r2SCAN (Freysoldt) gives the F–Sn pair in HfO2 with F on a 3-fold site for Δμ(O) = −2 eV a first-electron trap depth of 0.865 eV, an optical trap depth E_opt for the first electron of 2.11 eV, an effective correlation energy U of -0.277 eV and an E_bind of 0.0293 eV.